DFT results

According to r2SCAN+rVV10, Te3Se (C2) has a shear elastic modulus of 15 GPa and a Young's modulus E of 37 GPa.
According to r2SCAN meta-GGA, hexagonal KTaW2Si6N12 (P-62m, #189) has a shear elastic modulus of 62 GPa and a Young's modulus E of 158 GPa.
According to r2SCAN meta-GGA, monoclinic NbAs2 (C2/m, #12) has a shear elastic modulus of 97 GPa and a Young's modulus E of 235 GPa.
At the r2SCAN meta-GGA level, orthorhombic Ba3MgGeN4 (Pnna, #52) shows a shear elastic modulus of 32 GPa and a Young's modulus E of 85 GPa.
At the r2SCAN meta-GGA level, monoclinic Ca2TaNbN4 (P2/m, #10) shows a shear elastic modulus of 153 GPa and a Young's modulus E of 368 GPa.
At the DFT (PBEsol) level, tetragonal ordered YGa0.5Al2.5 (P4/mmm, #123) shows a shear elastic modulus of 64 GPa and a Young's modulus E of 151 GPa.
At the r2SCAN meta-GGA level, AcCdPO (R-3m) shows a shear elastic modulus of 45 GPa and a Young's modulus E of 113 GPa.
According to r2SCAN+U, pyrolusite (MnO2) has a shear elastic modulus of 118 GPa and a Young's modulus E of 306 GPa.
At the r2SCAN meta-GGA level, beta-CdP2 (P43212, #96) shows a shear elastic modulus of 30 GPa and a Young's modulus E of 78 GPa.
At the r2SCAN meta-GGA level, tetragonal Lu5Y5Ni4Pt4Au2Sn2Bi4Sb4 (I-4, #82) shows a shear elastic modulus of 51.3 GPa and a Young's modulus E of 131 GPa.
At the r2SCAN meta-GGA level, cubic GeTe3O8 (Ia-3, #206) shows a shear elastic modulus of 50 GPa and a Young's modulus E of 109 GPa.
According to r2SCAN meta-GGA, hexagonal ScAlO3 (P-6m2, #187) has a shear elastic modulus of 110 GPa and a Young's modulus E of 282 GPa. In experiments on ScAlO3 (perovskite, Pnma), the shear modulus is 140 GPa (isotropic aggregate).
According to r2SCAN meta-GGA, rhombohedral Li3Ti4O8 (R-3m, #166) has a shear elastic modulus of 81 GPa and a Young's modulus E of 201 GPa.
According to r2SCAN+rVV10, tetragonal ordered Cd0.75Zn0.25S (I-42m, #121) has a shear elastic modulus of 20 GPa and a Young's modulus E of 54 GPa.
At the r2SCAN meta-GGA level, orthorhombic NiPd2ZnAl2 (Pmc21, #26) shows a shear elastic modulus of 57 GPa and a Young's modulus E of 154 GPa.
At the r2SCAN+rVV10 level, cubic ZnIn6As4Se4 (F-43m, #216) shows a shear elastic modulus of 24 GPa and a Young's modulus E of 63 GPa.